Calculated properties

Calculations on a Zn atom (neighbours O at 1.85, 1.92, 2.11 and 2.16 Å; nearest metal Ga at 2.82 Å; 2.77 Å from the defect) at an O vacancy (charge +1; the missing O was bonded to 1 Ga and 3 Zn; nearest metals Ga at 1.6 Å, Zn at 2.0 Å, Zn at 2.7 Å, Zn at 2.8 Å and Ga at 3.6 Å) in non-crystalline InGaZnO4 with LAK on r2SCAN geometries (remark: a learned potential made the glass; this form is never the stable one in HSE06) yield a l = 0 component of the spin population in the atom's PAW augmentation sphere of -0.001 electrons, a p-orbital spin population in the atom's PAW sphere of -0.001 electrons and a local d spin magnetization in the PAW sphere of 0.004 electrons.